{"compound": "tetragonal ordered Sn0.1Si0.9", "space_group": "I-4m2", "system": "-0.5% uniaxial strain along [001]", "method": "PET-MAD-S 1.6 (machine-learned potential)", "remark": "without LO-TO splitting", "top zone-centre optical mode [1/cm]": 498}
{"compound": "YAlO3", "space_group": "R-3", "system": "+1.5% biaxial strain in the (0001) plane", "method": "HSE06@PBE", "theoretical band gap [eV]": 6.4}